First-principles data

According to r2SCAN+rVV10, silver(100) on a bismuth oxyselenide (101) substrate, fit 2 (remark: this method failed a lab check: work of separation) has a work of separation of 0.767 J/m².